MACE-MPA-0 (machine-learned potential) gives a two-dimensional crystal of ScBi<sub>3</sub>Sb<sub>4</sub>Se<sub>4</sub>Te<sub>8</sub> a mixing energy relative to isostructural BiSbSeTe<sub>2</sub> and ScSbSeTe<sub>2</sub> sheets of -7.394 meV atom⁻¹.
vdW-DF-cx gives a sheet of ScBiSb2Se2Te4 (remark: doubtful: it includes the strain energy of another functional's geometry) a mixing energy relative to isostructural BiSbSeTe<sub>2</sub> and ScSbSeTe<sub>2</sub> sheets of 14.13 meV atom⁻¹.